* BaLa2(Te3O8)(TeO3)2 [C2/c], at 300 K: r2SCAN cubic forces at classical thermal displacements percent of harmonic 16, four phonon percent of heat carrying phonons scattering 19, tunnelling percent of conductivity 44